Simulation summary

Within r2SCAN+U, Mg14CoMnO16 (P4/mmm) is found to have a r.m.s. amplitude of thermal vibration of Mg along the c-axis at T = 298 K of 0.065 Å, a √⟨u_⊥c²⟩ of Mg at 298 K of 0.064 Å, a r.m.s. amplitude of thermal vibration of Co along the c-axis at T = 298 K of 0.059 Å, a √⟨u_⊥c²⟩ of Co at 298 K of 0.061 Å, a r.m.s. amplitude of thermal vibration of Mn along the c-axis at T = 298 K of 0.059 Å and a √⟨u_⊥c²⟩ of Mn at 298 K of 0.064 Å.

Within r2SCAN meta-GGA, V2AlC MAX phase (P63/mmc) is found to have a r.m.s. amplitude of thermal vibration of V along the c-axis at T = 298 K of 0.052 Å, a √⟨u_⊥c²⟩ of V at 298 K of 0.053 Å, a r.m.s. amplitude of thermal vibration of Al along the c-axis at T = 298 K of 0.061 Å, a √⟨u_⊥c²⟩ of Al at 298 K of 0.075 Å, a r.m.s. amplitude of thermal vibration of C along the c-axis at T = 298 K of 0.063 Å and a √⟨u_⊥c²⟩ of C at 298 K of 0.057 Å.

Within r2SCAN meta-GGA, SnSr2 (Pnma, No. 62) is found to have a u_rms(Sr) along a at 298 K of 0.138 Å, an rms vibrational amplitude of Sr in the b direction at 298 K of 0.133 Å, a r.m.s. amplitude of thermal vibration of Sr along the c-axis at T = 298 K of 0.126 Å, a u_rms(Sn) along a at 298 K of 0.132 Å, an rms vibrational amplitude of Sn in the b direction at 298 K of 0.116 Å and a r.m.s. amplitude of thermal vibration of Sn along the c-axis at T = 298 K of 0.115 Å.

Within r2SCAN+U, K2MnF5·H2O (P2_1/m, No. 11) is found to have a u_rms(K) along a at 298 K of 0.151 Å, an rms vibrational amplitude of K in the b direction at 298 K of 0.146 Å, a r.m.s. amplitude of thermal vibration of K along the c-axis at T = 298 K of 0.179 Å, a u_rms(Mn) along a at 298 K of 0.122 Å, an rms vibrational amplitude of Mn in the b direction at 298 K of 0.091 Å and a r.m.s. amplitude of thermal vibration of Mn along the c-axis at T = 298 K of 0.132 Å.

SbSe3Y (P2_1/m, No. 11) was studied in r2SCAN+rVV10, where its u_rms(Y) along a at 298 K equals 0.100 Å, its rms vibrational amplitude of Y in the b direction at 298 K equals 0.088 Å, its r.m.s. amplitude of thermal vibration of Y along the c-axis at T = 298 K equals 0.121 Å, its u_rms(Sb) along a at 298 K equals 0.107 Å, its rms vibrational amplitude of Sb in the b direction at 298 K equals 0.105 Å and its r.m.s. amplitude of thermal vibration of Sb along the c-axis at T = 298 K equals 0.127 Å.

Within r2SCAN+U, LaCo3O6 (C2/m) is found to have a u_rms(La) along a at 298 K of 0.083 Å, an rms vibrational amplitude of La in the b direction at 298 K of 0.084 Å, a r.m.s. amplitude of thermal vibration of La along the c-axis at T = 298 K of 0.062 Å, a u_rms(Co) along a at 298 K of 0.049 Å, an rms vibrational amplitude of Co in the b direction at 298 K of 0.049 Å and a r.m.s. amplitude of thermal vibration of Co along the c-axis at T = 298 K of 0.061 Å.

Within r2SCAN meta-GGA, HZO (HfZrO4) (I4_1/a, No. 88) is found to have a r.m.s. amplitude of thermal vibration of Hf along the c-axis at T = 298 K of 0.069 Å, a √⟨u_⊥c²⟩ of Hf at 298 K of 0.067 Å, a r.m.s. amplitude of thermal vibration of Zr along the c-axis at T = 298 K of 0.065 Å, a √⟨u_⊥c²⟩ of Zr at 298 K of 0.067 Å, a r.m.s. amplitude of thermal vibration of O along the c-axis at T = 298 K of 0.073 Å and a √⟨u_⊥c²⟩ of O at 298 K of 0.088 Å.

Within r2SCAN+rVV10, AsCuIn2Te2 (I-4m2, No. 119) is found to have a r.m.s. amplitude of thermal vibration of Te along the c-axis at T = 298 K of 0.105 Å and a √⟨u_⊥c²⟩ of Te at 298 K of 0.107 Å.

Within r2SCAN meta-GGA, Cd4S5Zn (R3m, No. 160) is found to have a r.m.s. amplitude of thermal vibration of Cd along the c-axis at T = 298 K of 0.133 Å, a √⟨u_⊥c²⟩ of Cd at 298 K of 0.135 Å, a r.m.s. amplitude of thermal vibration of Zn along the c-axis at T = 298 K of 0.116 Å, a √⟨u_⊥c²⟩ of Zn at 298 K of 0.125 Å, a r.m.s. amplitude of thermal vibration of S along the c-axis at T = 298 K of 0.116 Å and a √⟨u_⊥c²⟩ of S at 298 K of 0.118 Å.

BaCo2O5Y (P1, No. 1) was studied in r2SCAN+U, where its u_rms(Co) along a at 298 K equals 0.072 Å, its rms vibrational amplitude of Co in the b direction at 298 K equals 0.068 Å, its r.m.s. amplitude of thermal vibration of Co along the c-axis at T = 298 K equals 0.069 Å, its u_rms(O) along a at 298 K equals 0.096 Å, its rms vibrational amplitude of O in the b direction at 298 K equals 0.084 Å and its r.m.s. amplitude of thermal vibration of O along the c-axis at T = 298 K equals 0.084 Å.

BLaNNi (P4/nmm, No. 129) was studied in r2SCAN meta-GGA, where its r.m.s. amplitude of thermal vibration of N along the c-axis at T = 298 K equals 0.090 Å and its √⟨u_⊥c²⟩ of N at 298 K equals 0.082 Å.

Ag6CoF12 (P-1, No. 2) was studied in r2SCAN+U, where its u_rms(F) along a at 298 K equals 0.162 Å, its rms vibrational amplitude of F in the b direction at 298 K equals 0.162 Å and its r.m.s. amplitude of thermal vibration of F along the c-axis at T = 298 K equals 0.165 Å.

Within r2SCAN meta-GGA, Ca2MgSe3 (Immm, No. 71) is found to have a u_rms(Se) along a at 298 K of 0.092 Å, an rms vibrational amplitude of Se in the b direction at 298 K of 0.100 Å and a r.m.s. amplitude of thermal vibration of Se along the c-axis at T = 298 K of 0.090 Å.

Li2O3Ta (C2/m, No. 12) was studied in r2SCAN meta-GGA, where its u_rms(O) along a at 298 K equals 0.080 Å, its rms vibrational amplitude of O in the b direction at 298 K equals 0.076 Å and its r.m.s. amplitude of thermal vibration of O along the c-axis at T = 298 K equals 0.080 Å.

Within r2SCAN+rVV10, Cs2Se4Si (C2/m, No. 12) is found to have a u_rms(Se) along a at 298 K of 0.141 Å, an rms vibrational amplitude of Se in the b direction at 298 K of 0.162 Å and a r.m.s. amplitude of thermal vibration of Se along the c-axis at T = 298 K of 0.145 Å.

As2BaGa2 (P2_1/c, No. 14) was studied in r2SCAN+rVV10, where its u_rms(As) along a at 298 K equals 0.097 Å, its rms vibrational amplitude of As in the b direction at 298 K equals 0.099 Å and its r.m.s. amplitude of thermal vibration of As along the c-axis at T = 298 K equals 0.097 Å.

Within r2SCAN meta-GGA, Pr2Cu2O5 (Pbam) is found to have a u_rms(Pr) along a at 298 K of 0.086 Å, an rms vibrational amplitude of Pr in the b direction at 298 K of 0.072 Å, a r.m.s. amplitude of thermal vibration of Pr along the c-axis at T = 298 K of 0.068 Å, a u_rms(Cu) along a at 298 K of 0.075 Å, an rms vibrational amplitude of Cu in the b direction at 298 K of 0.074 Å and a r.m.s. amplitude of thermal vibration of Cu along the c-axis at T = 298 K of 0.056 Å.

CrO4Zr (P2/c, No. 13) was studied in r2SCAN+U, where its u_rms(O) along a at 298 K equals 0.069 Å, its rms vibrational amplitude of O in the b direction at 298 K equals 0.068 Å and its r.m.s. amplitude of thermal vibration of O along the c-axis at T = 298 K equals 0.069 Å.

cesium magnesium phosphate (CsMgPO4) (P2_1/c, No. 14) was studied in r2SCAN meta-GGA, where its u_rms(Cs) along a at 298 K equals 0.155 Å, its rms vibrational amplitude of Cs in the b direction at 298 K equals 0.143 Å, its r.m.s. amplitude of thermal vibration of Cs along the c-axis at T = 298 K equals 0.151 Å, its u_rms(Mg) along a at 298 K equals 0.101 Å, its rms vibrational amplitude of Mg in the b direction at 298 K equals 0.108 Å and its r.m.s. amplitude of thermal vibration of Mg along the c-axis at T = 298 K equals 0.106 Å.

GaO6PtTa (P4_2nm, No. 102) was studied in r2SCAN meta-GGA, where its r.m.s. amplitude of thermal vibration of O along the c-axis at T = 298 K equals 0.063 Å and its √⟨u_⊥c²⟩ of O at 298 K equals 0.074 Å.

Within r2SCAN meta-GGA, Ag5O4PSe (P4/nmm, No. 129) is found to have a r.m.s. amplitude of thermal vibration of Se along the c-axis at T = 298 K of 0.099 Å and a √⟨u_⊥c²⟩ of Se at 298 K of 0.111 Å.

Bi2CaSrZn (Cmc2_1, No. 36) was studied in r2SCAN+rVV10, where its u_rms(Sr) along a at 298 K equals 0.113 Å, its rms vibrational amplitude of Sr in the b direction at 298 K equals 0.107 Å, its r.m.s. amplitude of thermal vibration of Sr along the c-axis at T = 298 K equals 0.164 Å, its u_rms(Ca) along a at 298 K equals 0.105 Å, its rms vibrational amplitude of Ca in the b direction at 298 K equals 0.124 Å and its r.m.s. amplitude of thermal vibration of Ca along the c-axis at T = 298 K equals 0.101 Å.

Within r2SCAN meta-GGA, Al3Ca3N5 (P-1, No. 2) is found to have a u_rms(Ca) along a at 298 K of 0.090 Å, an rms vibrational amplitude of Ca in the b direction at 298 K of 0.094 Å, a r.m.s. amplitude of thermal vibration of Ca along the c-axis at T = 298 K of 0.080 Å, a u_rms(Al) along a at 298 K of 0.062 Å, an rms vibrational amplitude of Al in the b direction at 298 K of 0.067 Å and a r.m.s. amplitude of thermal vibration of Al along the c-axis at T = 298 K of 0.063 Å.

Within r2SCAN+rVV10, CdZnTeSe (I212121) is found to have a u_rms(Te) along a at 298 K of 0.116 Å, an rms vibrational amplitude of Te in the b direction at 298 K of 0.116 Å, a r.m.s. amplitude of thermal vibration of Te along the c-axis at T = 298 K of 0.114 Å, a u_rms(Se) along a at 298 K of 0.113 Å, an rms vibrational amplitude of Se in the b direction at 298 K of 0.113 Å and a r.m.s. amplitude of thermal vibration of Se along the c-axis at T = 298 K of 0.118 Å.

Within r2SCAN+rVV10, IPaS2 (Pmmn, No. 59) is found to have a u_rms(I) along a at 298 K of 0.140 Å, an rms vibrational amplitude of I in the b direction at 298 K of 0.150 Å and a r.m.s. amplitude of thermal vibration of I along the c-axis at T = 298 K of 0.104 Å.

Within r2SCAN meta-GGA, FHoO3Se (P2_1/c, No. 14) is found to have a u_rms(Ho) along a at 298 K of 0.068 Å, an rms vibrational amplitude of Ho in the b direction at 298 K of 0.074 Å, a r.m.s. amplitude of thermal vibration of Ho along the c-axis at T = 298 K of 0.072 Å, a u_rms(Se) along a at 298 K of 0.068 Å, an rms vibrational amplitude of Se in the b direction at 298 K of 0.074 Å and a r.m.s. amplitude of thermal vibration of Se along the c-axis at T = 298 K of 0.081 Å.

Cs3NbSe4 (Pnma, No. 62) was studied in r2SCAN+rVV10, where its u_rms(Cs) along a at 298 K equals 0.172 Å, its rms vibrational amplitude of Cs in the b direction at 298 K equals 0.207 Å, its r.m.s. amplitude of thermal vibration of Cs along the c-axis at T = 298 K equals 0.170 Å, its u_rms(Nb) along a at 298 K equals 0.129 Å, its rms vibrational amplitude of Nb in the b direction at 298 K equals 0.157 Å and its r.m.s. amplitude of thermal vibration of Nb along the c-axis at T = 298 K equals 0.127 Å.

Within r2SCAN meta-GGA, GeMg2P4Sn (I-4, No. 82) is found to have a r.m.s. amplitude of thermal vibration of Mg along the c-axis at T = 298 K of 0.114 Å, a √⟨u_⊥c²⟩ of Mg at 298 K of 0.106 Å, a r.m.s. amplitude of thermal vibration of Sn along the c-axis at T = 298 K of 0.090 Å, a √⟨u_⊥c²⟩ of Sn at 298 K of 0.093 Å, a r.m.s. amplitude of thermal vibration of Ge along the c-axis at T = 298 K of 0.086 Å and a √⟨u_⊥c²⟩ of Ge at 298 K of 0.089 Å.

BiF7Sr (P2_1/m, No. 11) was studied in r2SCAN meta-GGA, where its u_rms(F) along a at 298 K equals 0.133 Å, its rms vibrational amplitude of F in the b direction at 298 K equals 0.143 Å and its r.m.s. amplitude of thermal vibration of F along the c-axis at T = 298 K equals 0.136 Å.

Within r2SCAN meta-GGA, BCCa3Cl2N (Pnma, No. 62) is found to have a u_rms(Cl) along a at 298 K of 0.107 Å, an rms vibrational amplitude of Cl in the b direction at 298 K of 0.114 Å and a r.m.s. amplitude of thermal vibration of Cl along the c-axis at T = 298 K of 0.103 Å.

alpha-zirconium oxide phosphate was studied in r2SCAN meta-GGA, where its u_rms(O) along a at 298 K equals 0.096 Å, its rms vibrational amplitude of O in the b direction at 298 K equals 0.098 Å and its r.m.s. amplitude of thermal vibration of O along the c-axis at T = 298 K equals 0.091 Å.

Within r2SCAN+rVV10, WTeSe (C2/m) is found to have a u_rms(Se) along a at 298 K of 0.090 Å, an rms vibrational amplitude of Se in the b direction at 298 K of 0.078 Å and a r.m.s. amplitude of thermal vibration of Se along the c-axis at T = 298 K of 0.085 Å.